Simulation summary

TiSi₂C₃ in Pmm2 was studied in DFT-PBEsol, where its VRH shear modulus G equals 87.25 GPa, its isotropic Young's modulus in the Voigt–Reuss–Hill (VRH) scheme equals 228.4 GPa, its Poisson's ratio from the Hill-averaged bulk and shear moduli equals 0.309, its polycrystalline longitudinal sound velocity equals 9.544 km s⁻¹ and its isotropic aggregate V_S equals 5.016 km s⁻¹.
Within PET-OMAD-S (machine-learned potential), AlWNb₂ in Fm3̄m (remark: doubtful: the cell is unstable against strain in DFT) is found to have a VRH shear modulus G of 30.66 GPa, an isotropic Young's modulus in the Voigt–Reuss–Hill (VRH) scheme of 86.92 GPa, an elastic stiffness constant C11 of 182.7 GPa, an elastic stiffness constant C12 of 172.2 GPa, an elastic stiffness constant C44 of 78.80 GPa and a Poisson's ratio from the Hill-averaged bulk and shear moduli of 0.417.